Computed values

ZnCdCl4 in P2221 | r2SCAN+D3(BJ)-ATM | theoretical bandgap: 4.10 eV
trigonal MgHg$_{2}$Zn$_{3}$S$_{6}$ in P3m1, No. 156 | DFT-HSE06 | theoretical bandgap: 1.84 eV